With rev-vdW-DF2, we obtain for the band of the Si-H stretch of SiH bonded to C and two Si (one mode per cell) at the reacting site after the step SiH2Cl2(g) → SiHCl2* + H* (at the two atoms of one dimer (bare Si and bare C)) on clean Si(001)-(2×1) surface (cell covering 2.4 square nanometres) (remark: the product may have lower forms) a mean bond distance of the stretching bonds of 1.504 Å.

With r2SCAN+rVV10, we obtain for the band of the symmetric Hf-O stretch of O bonded to two Hf (mixed with the skeletal bend at Hf bonded to three Cl and two O; one mode per cell) at the reacting site after the step Hf-O-H* + HfCl4 → Hf-O-HfCl3* + HCl (earlier: HfCl4 binds at O-H and loses Cl as HCl, then H2O replaces the grafted group's Cl with OH, releasing HCl (three times)) on α-cristobalite SiO₂(101) surface with 4.9 single silanol groups per nm² (cell covering 1.6 square nanometres) (remark: the product may have lower forms) a mean bond distance of the stretching bonds of 1.956 Å and a longitudinal interatomic force constant (Cartesian IFC) of the bond of 17.5 eV/Å².